First-principles data

We ran r2SCAN on a Mg substitutional in cubic diamond (C) (in its lowest form at each charge) and found that its transition level ε(0/-1) measured from the VBM is 1.69 eV, its pressure dependence of the (0/-1) level above EV, d(ET − EV)/dP is 1 meV/GPa and its pressure coefficient of the energy separation from the (0/-1) level up to the CBM is 4 meV/GPa. We ran HSE06 on a Si–C defect pair (Si_Ga–C_O) in monoclinic Ga₂O₃ (in its lowest form at each charge) (remark: the pair may not be bound; not checked against measurements) and found that its transition level ε(+1/0) measured from the VBM is 3.02 eV, its pressure dependence of the (+1/0) level above EV, d(ET − EV)/dP is -2 meV/GPa and its pressure coefficient of the energy separation from the (+1/0) level up to the CBM is 48 meV/GPa. We ran r2SCAN+rVV10+SOC on a complex of substitutional In_B and a neighboring H adatom in an isolated h-BN monolayer (remark: such values missed their lab check) and found that its transition level ε(+1/0) measured from the VBM is -0.51 eV, its absolute (+1/0) transition level (vacuum level = 0) is -6.55 eV, its transition level ε(0/-1) measured from the VBM is 2.45 eV and its absolute (0/-1) transition level (vacuum level = 0) is -3.59 eV. We ran rev-vdW-DF2 on an extra Au atom on the Se side of free-standing Janus monolayer WSSe in the 2H phase (remark: its spin or shape changed in this method; such values missed their lab check) and found that its transition level ε(+1/0) measured from the VBM is -0.12 eV, its transition level ε(+1/0) measured down from the CBM is 1.86 eV, its absolute (+1/0) transition level (vacuum level = 0) is -5.76 eV, its transition level ε(0/-1) measured from the VBM is 1.16 eV, its transition level ε(0/-1) measured down from the CBM is 0.58 eV and its absolute (0/-1) transition level (vacuum level = 0) is -4.48 eV. We ran dielectric-dependent range-separated hybrid r2SCAN on S_W defect in a free-standing 2H-WS₂ monolayer (remark: such values missed their lab check) and found that its transition level ε(+1/0) measured from the VBM is 0.53 eV, its transition level ε(+1/0) measured down from the CBM is 2.40 eV, its absolute (+1/0) transition level (vacuum level = 0) is -5.90 eV, its transition level ε(0/-1) measured from the VBM is 1.92 eV, its transition level ε(0/-1) measured down from the CBM is 1.01 eV and its absolute (0/-1) transition level (vacuum level = 0) is -4.51 eV. When an O vacancy in MgO (in its lowest form at each charge) is calculated with DD-r2SCAN (remark: not checked against measurements), the transition level ε(+1/0) measured from the VBM is 5.02 eV, the pressure dependence of the (+1/0) level above EV, d(ET − EV)/dP is -2 meV/GPa and the pressure coefficient of the energy separation from the (+1/0) level up to the CBM is 67 meV/GPa. We ran r2SCAN on a Zn-for-Al substitution in AlN (in its lowest form at each charge) (remark: not checked against measurements) and found that its transition level ε(0/-1) measured from the VBM is 0.57 eV, its pressure dependence of the (0/-1) level above EV, d(ET − EV)/dP is 3 meV/GPa and its pressure coefficient of the energy separation from the (0/-1) level up to the CBM is 39 meV/GPa. Experiment gives AlN (wurtzite, P63mc) a defect level above the valence band of 740 meV, or 0.74 eV (film, for Zn, acceptor, photoluminescence). We ran HISS on a Ru-for-Zr substitution in baddeleyite (ZrO₂) (net spin 2 μB at charge +2 and 3 μB at charge +1) (remark: the spin is unsure; the host itself traps this carrier about as well; this method missed its lab check) and found that its transition level ε(+2/+1) measured from the VBM is 0.58 eV and its transition level ε(+2/+1) measured down from the CBM is 5.56 eV. We ran r2SCAN+rVV10 on SH on Te's site in free-standing monolayer 2H-MoTe2 (remark: such values missed their lab check) and found that its transition level ε(+1/0) measured from the VBM is 0.70 eV, its transition level ε(+1/0) measured down from the CBM is 0.48 eV, its absolute (+1/0) transition level (vacuum level = 0) is -4.38 eV, its transition level ε(0/-1) measured from the VBM is 1.26 eV, its transition level ε(0/-1) measured down from the CBM is -0.09 eV and its absolute (0/-1) transition level (vacuum level = 0) is -3.81 eV. When Sn_Se point defect in suspended monolayer InSe is calculated with HSE06 (remark: such values missed their lab check), the transition level ε(+1/0) measured from the VBM is 0.33 eV, the transition level ε(+1/0) measured down from the CBM is 1.94 eV, the absolute (+1/0) transition level (vacuum level = 0) is -6.11 eV, the transition level ε(0/-1) measured from the VBM is 1.97 eV, the transition level ε(0/-1) measured down from the CBM is 0.29 eV and the absolute (0/-1) transition level (vacuum level = 0) is -4.46 eV. We ran r2SCAN+rVV10+SOC on a vacancy of Mo beside an adatom of H in free-standing monolayer 2H-MoS2 (remark: such values missed their lab check) and found that its transition level ε(+1/0) measured from the VBM is 0.09 eV, its transition level ε(+1/0) measured down from the CBM is 1.64 eV, its absolute (+1/0) transition level (vacuum level = 0) is -6.03 eV, its transition level ε(0/-1) measured from the VBM is 1.05 eV, its transition level ε(0/-1) measured down from the CBM is 0.68 eV and its absolute (0/-1) transition level (vacuum level = 0) is -5.08 eV. We ran HISS on a Ga vacancy in GaAs (net spin 1 μB at charge -2 and 0 μB at charge -3) (remark: this method missed its lab check) and found that its transition level ε(-2/-3) measured from the VBM is 0.93 eV and its transition level ε(-2/-3) measured down from the CBM is 0.78 eV. When the Mo interstitial in sapphire (Al₂O₃) (in its lowest form at each charge) is calculated with DD-r2SCAN (remark: not checked against measurements), the transition level ε(+2/+1) measured from the VBM is 6.30 eV, the pressure dependence of the (+2/+1) level above EV, d(ET − EV)/dP is -8 meV/GPa and the pressure coefficient of the energy separation from the (+2/+1) level up to the CBM is 59 meV/GPa. We ran G₀W₀@r2SCAN + r2SCAN relaxation energies on a Li-for-Si substitution in 4H-SiC (on the 2a site with 4 C neighbours at a mean 1.88 Å) (remark: an unsure finite-size correction; the host's gap may be too narrow; not converged with the cell's size; not checked against measurements) and found that its transition level ε(-2/-3) measured from the VBM is 2.22 eV. We ran r2SCAN with HSE06 band edges on a Pt-for-Y substitution in cubic Y₂O₃ (on the 24d site with 6 O neighbours at a mean 2.28 Å) (remark: spin-orbit coupling matters here, and is left out; less sure for a partly filled d or f shell; the carriers may be the host's own; a charge may not be stable; the host's gap may be too narrow) and found that its transition level ε(+3/+2) measured from the VBM is 0.39 eV and its transition level ε(+3/+2) measured down from the CBM is 5.26 eV. We ran DD-PBE0 on r2SCAN geometries on amorphous Si₃N₄ with one added In atom (mean over cells' lowest sites) (remark: not checked against measurements; a learned potential made the glass; the guest binds to a flaw of the glass in some cells) and found that its transition level ε(+3/+1) measured from the VBM is 1.39 eV. We ran HISS on Ba on Hf's site in monoclinic HfO2 (P21/c) (net spin 1 μB at charge +1 and 0 μB at charge 0) (remark: this method missed its lab check) and found that its transition level ε(+1/0) measured from the VBM is 1.21 eV and its transition level ε(+1/0) measured down from the CBM is 5.37 eV. We ran HSE06 on a Si-for-Ta substitution in B-Ta₂O₅ (C2/c) (remark: the host's gap is unsure; not checked against measurements) and found that its transition level ε(+3/-1) measured from the VBM is 1.66 eV and its transition level ε(+3/-1) measured down from the CBM is 3.10 eV. When C_Se point defect in suspended monolayer GaSe is calculated with r2SCAN+rVV10 (remark: such values missed their lab check), the transition level ε(0/-1) measured from the VBM is 1.19 eV, the transition level ε(0/-1) measured down from the CBM is 1.40 eV, the absolute (0/-1) transition level (vacuum level = 0) is -4.89 eV, the transition level ε(-1/-2) measured from the VBM is 3.05 eV, the transition level ε(-1/-2) measured down from the CBM is -0.46 eV and the absolute (-1/-2) transition level (vacuum level = 0) is -3.03 eV. When a P-for-Al substitution in CuAu-ordered GaAlAs₂ (an ordered alloy) is calculated with G₀W₀@r2SCAN + r2SCAN relaxation energies (remark: not converged with the cell's size; not checked against measurements), the transition level ε(+2/+1) measured from the VBM is 0.87 eV and the transition level ε(+1/0) measured from the VBM is 1.12 eV. When As on Ge's site next to P on Ge's site in diamond-cubic Ge (Fd-3m) (in its lowest form at each charge) is calculated with r2SCAN (remark: the pair may not be bound; one charge would lose its carrier to a band), the transition level ε(+2/+1) measured from the VBM is -0.03 eV, the pressure dependence of the (+2/+1) level above EV, d(ET − EV)/dP is 6 meV/GPa and the pressure coefficient of the energy separation from the (+2/+1) level up to the CBM is 40 meV/GPa. We ran DD-RSH-CAM on a Mn substitutional in Si (remark: less sure for a partly filled d or f shell; this method missed its lab check) and found that its transition level ε(0/-1) measured from the VBM is 0.68 eV and its transition level ε(0/-1) measured down from the CBM is 0.41 eV. Measurements on Si (Fd-3m) find a defect level below the conduction band of 0.43 eV (for Mn, acceptor, 0/-, substitutional). We ran r2SCAN+rVV10+SOC on F on Se's site beside a vacancy of Se in the same plane in free-standing monolayer 2H-WSe2 (remark: such values missed their lab check) and found that its transition level ε(-1/-2) measured from the VBM is 1.96 eV, its transition level ε(-1/-2) measured down from the CBM is -0.54 eV and its absolute (-1/-2) transition level (vacuum level = 0) is -3.13 eV. When a vacancy–Ge defect pair (V_N–Ge_Si) in β-Si₃N₄ (on the N site with 3 Si neighbours at a mean 1.73 Å, net spin 1 μB at charge 0 and 0 μB at charge -1, in a metastable form at charge -1) is calculated with HISS (remark: this method missed its lab check), the transition level ε(0/-1) measured from the VBM is 3.56 eV and the transition level ε(0/-1) measured down from the CBM is 3.07 eV. When the P interstitial in ferroelectric LiTaO₃ is calculated with DD-RSH-CAM (remark: a lower state may be missing; this method missed its lab check), the transition level ε(+3/-1) measured from the VBM is 5.15 eV, the transition level ε(+3/-1) measured down from the CBM is 1.47 eV, the transition level ε(-1/-3) measured from the VBM is 5.55 eV and the transition level ε(-1/-3) measured down from the CBM is 1.07 eV. We ran DD-r2SCAN on a vacancy–Li defect pair (V_In–Li_Zn) in monoclinic InGaZnO₄ (P2/m) (with its cations ordered, on the In site with 6 O neighbours at a mean 2.19 Å, net spin 2 μB at charge -2 and 1 μB at charge -3) (remark: one charge is never the lowest (negative U); the pair isn't bound at some charges) and found that its transition level ε(-2/-3) measured from the VBM is 2.13 eV and its transition level ε(-2/-3) measured down from the CBM is 1.95 eV. We ran r2SCAN+rVV10 with HSE06 band edges on a Fe-for-Cd substitution in wurtzite CdSe (P6₃mc) (remark: spin-orbit coupling matters here, and is left out; less sure for a partly filled d or f shell; this method missed its lab check) and found that its transition level ε(+1/0) measured from the VBM is 0.83 eV and its transition level ε(+1/0) measured down from the CBM is 0.76 eV. In the lab, CdSe (P63mc) shows a defect level above the valence band of 0.64 eV (for Fe, single donor (0/+)) and a defect level above the valence band of 0.64 eV (for Fe, donor (0/+), substitutional on cation site). We ran rev-vdW-DF2 on N_S point defect in suspended monolayer 1T-HfS₂ (remark: depends on the cell's size; such values missed their lab check) and found that its transition level ε(+1/0) measured from the VBM is -0.98 eV, its transition level ε(+1/0) measured down from the CBM is 2.20 eV and its absolute (+1/0) transition level (vacuum level = 0) is -7.50 eV. When a Cu-for-Ga substitution in GaN is calculated with G₀W₀@r2SCAN + r2SCAN relaxation energies (remark: less sure for a partly filled d or f shell; the host's gap may be too narrow; a doubtful quasiparticle; not converged with the cell's size; not checked against measurements), the transition level ε(-1/-2) measured from the VBM is 3.23 eV. We ran DD-r2SCAN on a silicon–oxygen divacancy (V_Si–V_O) in alpha-quartz SiO₂ (P3₂21) (net spin 0 μB at charge 0 and 1 μB at charge -1, in a metastable form at charge -1) and found that its transition level ε(0/-1) measured from the VBM is 5.33 eV and its transition level ε(0/-1) measured down from the CBM is 5.25 eV. When a single Rh atom inserted into an amorphous SiCN:H network with 39 at.% H (mean over cells' lowest sites) is calculated with DD-PBE0 on r2SCAN geometries (remark: not checked against measurements; the glass is a bond-switching model), the transition level ε(+3/+2) measured from the VBM is 0.44 eV, the transition level ε(+2/+1) measured from the VBM is 0.66 eV, the transition level ε(+1/0) measured from the VBM is 2.86 eV and the transition level ε(0/-1) measured from the VBM is 3.11 eV. When a Mg-for-Hf substitution in monoclinic HfZrO₄ (Pc) (net spin 0 μB at charge 0 and 1 μB at charge -1) is calculated with HSE06 (remark: the same atoms are lower as another defect; one charge is never the lowest (negative U)), the transition level ε(0/-1) measured from the VBM is 1.75 eV and the transition level ε(0/-1) measured down from the CBM is 3.87 eV.